Simulation summary

Within GGA-PBE, intermetallic Ca3La3CdPb in R-3m (remark: doubtful: it includes the strain energy of another functional's geometry) is found to have an alloy formation enthalpy from the R-3m parent compounds Ca3La3Pb2 and Ca3La3Cd2 of 2.783 meV/atom.